First-principles data

* Ba₂CrNbS₆ [C2/m]: DFT (r2SCAN) Weiss temperature θ_W -132 K